DFT results

Task: estimate the r2SCAN+rVV10 with the RPA's correction result for a neutral missing O atom in layered Li2MnO3 [No. 12].
Answer: V_O formation energy (RPA-corrected) 3.31 eV

Task: estimate the r2SCAN with the RPA's correction result for a neutral missing O atom in RhMo2O6 [No. 136].
Answer: V_O formation energy (RPA-corrected) 3.98 eV

Q: What does r2SCAN with the RPA's correction give for a neutral missing O atom in iridium(VI) oxide (IrO3) [No. 167]?
A: The V_O formation energy (RPA-corrected) is 2.08 eV.

Task: estimate the r2SCAN with the RPA's correction result for a neutral O vacancy in LaTiTaO6 [P312].
Answer: V_O formation energy (RPA-corrected) 6.10 eV